Computed values

Crystal	Space group	Functional	Mean energy of the filled cobalt 3d states measured from the Fermi level [eV]	Mean energy of the filled germanium 4s states measured from the Fermi level [eV]	Mean energy of the filled germanium 4p states measured from the Fermi level [eV]
LiCo6Ge6	P6/mmm	r2SCAN	-1.95	-9.12	-4.06